Calculated properties

tantalum antimonide Ta3Sb (No. 123)
functional: DFT-r2SCAN
number of electrons in occupied 5d states per Ta atom: 4.1
band center ε_5d − E_F of occupied Ta states: -2.46 eV
number of electrons in occupied 5s states per Sb atom: 1.4
band center ε_5s − E_F of occupied Sb states: -11.11 eV
number of electrons in occupied 5p states per Sb atom: 3.4
band center ε_5p − E_F of occupied Sb states: -4.70 eV